DFT results

a single Pb adatom on bare AlN(10-10) by transition-state theory on r2SCAN+rVV10 (remark: this method missed its lab check on barriers; assumes that the spin changes freely along the path) => rate per path of hopping in the easiest direction (25 °C) 1.7e+08 s⁻¹, rate per path of hopping in the easiest direction (100 °C) 1.1e+09 s⁻¹, rate per path of hopping in the easiest direction (250 °C) 9.5e+09 s⁻¹, rate per path of hopping in the easiest direction (400 °C) 3.1e+10 s⁻¹
O2 on GaN(0001) with one in four top Ga atoms left bare and the other three H-capped, associative (non-dissociative) adsorption at 0.95 nm⁻² by RPBE-D3//r2SCAN+rVV10 (remark: not checked against measurements; the slab has an unscreened polarization field; at best metastable, as a reacted form is lower in r2SCAN+rVV10) => adsorption energy (negative if bound) -0.19 eV
MgF2(110), ligand transfer F* + SiCl3(CH3) → Cl* + SiFCl2(CH3), which hands Cl to a top Mg atom (originally bonded to 5 F), 1.58 nm² cell by ωB97M-V//r2SCAN+rVV10 (remark: r2SCAN+rVV10 missed its lab check on barriers; a more strongly bound state lies off this path) => overall barrier (largest rise from any state to a later one, desorption included) 0.82 eV
SiHCl3* on TaSi2(10-12) (Si-terminated) with 6.5 I per nm² pre-adsorbed, surface cell area 1.53 nm² by r2SCAN+rVV10//rev-vdW-DF2 (remark: the same calculation in rev-vdW-DF2 missed its lab check on clean surfaces; the surface itself rearranges; an adsorbed state may be short-lived; the search may have missed a lower arrangement of the layer) => adsorption energy (negative if bound) -0.46 eV, change in adsorption energy from the clean surface (positive if weaker) -0.05 eV
fluorinated bixbyite In2O3(111), with 3.4 bridging F per nm², etch step *InF + *O + HF(g) + HF(g) → *InF-F + *O-H + HF(g) (HF splitting its H-F bond over InF and O, with a second HF as the proton's relay), at a site with one In that starts bonded to O at 2.15, O at 2.16, O at 2.20, O at 2.25, O at 2.27 and F at 2.28 Å, 1.78 nm² cell by RPBE//r2SCAN+rVV10 (remark: not checked against measurements; a barrierless path may exist; a higher saddle may lie on the way; a lower path may exist; no saddle was found) => activation barrier (from the start of the path) 0.43 eV
AlSc (No. 221), B_{i}, B at the most stable site, with 2 Al and 4 Sc neighbors, relative to α-rhombohedral boron by r²SCAN (remark: not checked against measurements) => solution energy (without zero-point energy) 0.96 eV
Hf diffusion in bulk hcp Ru by RPBE (remark: the same calculation in r2SCAN missed its lab check) => energy of the substitutional Hf above the most stable state of Hf there 0.00 eV, energy of the pair of substitutional Hf and a vacancy on Ru sites above the most stable state of Hf there 2.34 eV
reaction Ti(CH3)2Cp2* + H* → Ti(CH3)2(Cp)* + CpH* on Si-terminated C49-TiSi2(021) (axes a < c < b) by harmonic transition-state theory on r2SCAN+rVV10//rev-vdW-DF2 (remark: the same calculation in rev-vdW-DF2 missed its lab check on barriers; the saddle is only one stage's, and another may be higher; the barrier may be far too high, as the path may not begin at the reactant's lowest pose; DFT didn't follow the whole path) => log10 of the forward rate constant in s⁻¹ (200 °C, per site at unit coverages) -9.0, log10 of the forward rate constant in s⁻¹ (300 °C, per site at unit coverages) -5.1, log10 of the forward rate constant in s⁻¹ (400 °C, per site at unit coverages) -2.3, log10 of the backward rate constant in s⁻¹ (300 °C, per site at unit coverages) -5.2
amorphous SiO2 with 4.1 OH/nm², band of the O-H stretch of hydrogen-bonded OH bonded to Si (the higher in wavenumber of 2 such; one mode per cell) at the reacting site before the step O-H* + O-MoCl4* → (O)2MoCl3* + HCl (earlier: MoCl5 binds at O-H and loses Cl as HCl), cell area 1.5 nm² by PBEsol (remark: one small patch, and a learned potential made the glass) => mean length of the stretching bonds 0.983 Å
Al(N(CH3)2)2(Me-amd)/CoAl(110) (Al/Co-terminated), Me-amd: N,N'-dimethylacetamidinate by optB88-vdW//rev-vdW-DF2 (remark: the same calculation in rev-vdW-DF2 missed its lab check on binding energies) => harmonic free energy of adsorption at 10 Pa (300 °C) -0.11 eV, harmonic free energy of adsorption at 10 Pa (400 °C) 0.25 eV
alpha-Al2O3 (No. 167), Ni_{i}, charge +1, spin 1/2, about Ci symmetry, nucleus: Ni with 6 O at 2.01 to 2.13 Å and 2 Al at 2.18 Å, part of the defect and with the most spin by HSE06 (remark: transition-metal guests' couplings missed their lab check; the orbital term is left out, and may be large) => axial ⁶¹Ni hyperfine coupling b (A∥ = a + 2b) 91.8 MHz
Zn2SiO4 glass, reaction Zn-O + HF → Zn-F + H-O of one molecule with one Zn-O bond, one reaction site selected for a low transition state, bond length 2.01 Å, 4 O on the attacked Zn, 1 Si and 3 Zn on the leaving O, angles to that bond at O of 106°, 112° and 113° by PBE0-D3(BJ) on r2SCAN+rVV10 geometries (remark: the same calculation in r2SCAN+rVV10 missed its lab check on reaction energies; a learned potential made the glass; other bonds change too; the search is unsure in glasses with a metal; the molecule falls apart with no barrier; includes a lasting rearrangement of the glass) => reaction energy (from the free gas and the empty glass, negative if favourable) -1.06 eV
amorphous In-Ga-Zn oxide (In:Ga:Zn = 5:1:3), O atom (bonded to 2 In and 2 Zn; 3.94 Å from the defect) at an O vacancy holding two H (charge +2; as one H on metal and a hydroxyl; the missing O was bonded to 2 In, 1 Ga and 1 Zn; nearest metals In at 2.2 Å, Zn at 2.2 Å, In at 2.3 Å, Ga at 2.3 Å and In at 3.4 Å) by r²SCAN (remark: not checked against measurements; a learned potential made the glass; without the cell's charged background, about 0.2 eV higher per unit of positive charge; with the core hole its sign may differ) => initial-state O 1s binding-energy shift (relative to its element's mean in the defect-free film) 0.28 eV, initial-state O 1s binding-energy shift (relative to the same atom without the defect) 0.03 eV
ceria (CeO2), Ti_{i} by HSE06 (remark: a lower state may be missing; may be too deep; less sure for a partly filled d or f shell; r2SCAN misplaces the host's 4f levels; a charge may not be stable; the host's gap may be too narrow; a less sure level; this method missed its lab check) => transition level above valence band (+2/+1) 2.93 eV, transition level below conduction band (+2/+1) 0.70 eV, transition level above valence band (+1/0) 2.97 eV, transition level below conduction band (+1/0) 0.66 eV
molecule of O2 occupying an interstice in an amorphous oxide of Ga and Zn in the atomic ratio 1:1, for E_F at the CB minimum and a reservoir of O2 gas, at the edge of a void where it settles at charge 0 as triplet O2 with a 2.33 Å O–Zn bond, the remaining O having zero metal coordination by HISS (remark: a learned potential made the glass; not checked against measurements, and a related check on crystals missed; without dispersion; one site in one model) => formation energy (charge 0) 0.74 eV, formation energy (charge -1) -1.24 eV
the gas-phase dissociative electron attachment e⁻ + Se(NEt2)(OH) → Se(OH)⁻ + NEt2 by PBE0-D3(BJ)//ωB97X-D3(BJ) (remark: not checked against measurements) => thermochemical threshold energy at 0 K 0.48 eV
perovskite polymorph of LaLuO3, (111) film at 0% biaxial strain, space group Pnma, pseudocubic axes a ≤ b ≤ c, single domain at 0 K and fixed strain by r2SCAN+rVV10 with PBEsol's Born charges and ε∞ (remark: not checked against measurements) => lowest principal static permittivity 25.8, middle principal static permittivity 28.6, highest principal static permittivity 34.3
isolated Co_ad on Cu(110) (biaxial tension, ε = 3%) by transition-state theory on PBEsol with r2SCAN+rVV10's prefactor (remark: not checked against measurements; the adatom is metastable, as it's lower once it enters or rearranges the surface) => rate per path of hopping in the second easiest direction (25 °C) 1e-14 s⁻¹, rate per path of hopping in the second easiest direction (100 °C) 2.1e-09 s⁻¹, rate per path of hopping in the second easiest direction (250 °C) 0.0025 s⁻¹, rate per path of hopping in the second easiest direction (400 °C) 5.7 s⁻¹
CuAl2 (I4/mcm), randomly placed Ru atoms on Cu sites, 6.2 per 100 lattice sites, or 19% of the Cu sites by PBEsol => typical distance from Ru to the nearest Ru 4.29 Å, typical distance from Ru to the nearest Cu 2.50 Å, typical distance from Ru to the nearest Al 2.52 Å, typical distance from Cu to the nearest Cu 2.37 Å, typical distance from Cu to the nearest Al 2.53 Å, typical distance from Al to the nearest Al 2.73 Å
non-crystalline In–Ga–Zn oxide with [In]:[Ga]:[Zn] = 5:1:6, In atom (bonded to 5 O; 3.28 Å from the defect) at interstitial H (charge -1; as H on metal; nearest metals Zn at 1.6 Å, In at 2.0 Å, In at 3.3 Å, In at 3.3 Å and Zn at 3.4 Å) by r²SCAN (remark: not checked against measurements; a learned potential made the glass; usually not the lowest form at this charge; without the cell's charged background, about 0.2 eV higher per unit of positive charge; with the core hole its sign may differ) => initial-state In 1s binding-energy shift (relative to its element's mean in the defect-free film) -0.24 eV, initial-state In 1s binding-energy shift (relative to the same atom without the defect) 0.27 eV
amorphous In-Zn-O with In:Zn = 5:1, O atom (bonded to 4 In; 3.96 Å from the defect) at interstitial H (charge -1; as a hydroxyl; nearest metals Zn at 2.4 Å, In at 2.6 Å, In at 2.9 Å, In at 3.0 Å and In at 3.0 Å) by r²SCAN (remark: such values missed their lab check; a learned potential made the glass; the structure isn't a minimum in HSE06; it may ionize in a larger cell; metals trap two of the electrons, and in HSE06 such forms are almost never as stable as charge +1; includes a lasting rearrangement of the glass) => quadrupole coupling C_Q of ¹⁷O 1.38 MHz, field-gradient asymmetry η 0.69
aqueous SiF3-CH2F, before any attack on the bond shown by the dash by ωB97M-V/SMD//B3LYP-D4 => Si-C Wiberg bond order (bond to the leaving group) 0.80, intrinsic atomic orbital charge on the central Si 2.04 e, intrinsic atomic orbital charge on the leaving C -0.39 e, HOMO energy -11.935 eV, LUMO energy (may be a diffuse state) 0.818 eV
unmodified platinum (111), ordered monolayer of the phosphonic acid C4H11O3P (R-PO(OH)2 → RPO3H* + ½ H2, R = butyl), coverage 3.75 molecules nm⁻², 1 per surface cell by optB88-vdW on rev-vdW-DF2 geometries (remark: not checked against measurements) => reaction energy per molecule (from the uncoated surface and the gas, negative if favourable) -1.35 eV
borosilicate glass with an atomic ratio B:Si = 4:15 (modeled as Si30B8O72), reaction B-O + H2 → B-H + H-O of one molecule with one B-O bond, lowest-lying among such bonds considered by PBE0-D3(BJ) on r2SCAN+rVV10 geometries (remark: barely checked against measurements; the glass is a bond-switching model; probably about 0.2 eV too low, to judge by coupled cluster on molecules) => transition-state energy (relative to the free gas and the empty glass) 1.74 eV
reaction WCl5(g) + 5/2 CH3CH2OH(g) → W(s) + 5/2 CH3CHO(g) + 5 HCl(g) by rev-vdW-DF2 (remark: this method missed its lab check, putting depositions too far uphill) => electronic reaction energy 2.91 eV, reaction free energy with each gas at 1 bar (200 °C) -0.37 eV, reaction free energy with each gas at 1 bar (300 °C) -0.91 eV, reaction free energy with each gas at 1 bar (400 °C) -1.46 eV
one Ar atom on free-standing monolayer 1H-WS2 with a vacancy of one W and three of its S neighbours (cut from the upper face), physisorbed on the top face, at its minimum by r2SCAN+rVV10 (remark: the defect has reconstructed, with an atom moved to another site) => calculated gap between the filled and empty levels at Γ (in a periodic sheet of 77 atoms) 1.00 eV
hexagonal La2O3 (P-3m1), Co on La's site, charge +2, spin 3, about Cs symmetry, nucleus: O with 1 Co at 1.84 Å and 3 La at 2.40 Å, 1.84 Å from the atom with the most spin by r2SCAN on HSE06 geometries (remark: a lower, rearranged state exists; in a test radical the isotropic part was over 25% off the all-electron value) => isotropic ¹⁷O hyperfine coupling a -13.7 MHz, axial ¹⁷O hyperfine coupling b (A∥ = a + 2b) -3.82 MHz
surface step RhCl(PF3)2* + Al* → Rh(PF3)2* + AlCl* on an Rh(211) slab carrying 5.6 preadsorbed Al atoms per nm², surface cell area 1.78 nm² by RPBE//rev-vdW-DF2 (remark: an adsorbed state may be short-lived; it may split as it lands) => activation barrier from the separately adsorbed reactants 0.04 eV
ordered AlSb0.5As0.5 (No. 115), Au_{Al}, ordered alloy, chemical potentials referenced to the elemental phases by HSE06 (remark: not checked against measurements) => most stable charge with Fermi level in mid gap 0.00 e, formation energy with Fermi level at valence band top (charge -1) 2.64 eV, formation energy with Fermi level at valence band top (charge -2) 3.74 eV
amorphous Ga-Zn-O with Ga:Zn = 5:1, O atom (bonded to 2 Ga and 1 Zn; 3.84 Å from the defect) at interstitial H (charge +1; as a hydroxyl; nearest metals Ga at 2.4 Å, Ga at 2.4 Å, Ga at 2.8 Å, Zn at 2.9 Å and Ga at 3.0 Å) by LAK on r2SCAN geometries (remark: such values missed their lab check; a learned potential made the glass) => quadrupole coupling C_Q of ¹⁷O 4.84 MHz
oxygen vacancy with H added, close to the interface between SiO2 and 4H-SiC(11-20), 0.6 Å into the a-SiO2 from interface 1 by HSE06 (remark: one site in one model; the passivant doesn't stay bonded at the defect; involves a charge that breaks a bond of the interface's own; not checked against measurements) => binding energy (positive if bound) relative to a free H atom (charge 0 before and after) 1.91 eV, binding energy (positive if bound) relative to a free H atom (Fermi level at the CBM of 4H-SiC) 3.39 eV
HfS2 (P-3m1) with Nb on 2.08% of the Hf sites (3.1×10²⁰ cm⁻³), bulk layered crystal, periodic array of neutral dopants, at the undoped r2SCAN+rVV10 lattice, site symmetry 2/m, no spin-orbit coupling by LAK on r2SCAN+rVV10 geometries (remark: not checked against measurements; another form is close in energy, and other methods may prefer it) => mean energy of the minority-spin Nb d level in the conduction band (above the valence band edge) 1.66 eV, bottom of the minority-spin Nb d level in the conduction band (above the valence band edge) 1.50 eV, top of the minority-spin Nb d level in the conduction band (above the valence band edge) 1.74 eV, filling of the minority-spin Nb d level in the conduction band 0.0 %, share on Nb of the minority-spin Nb d level in the conduction band 41 %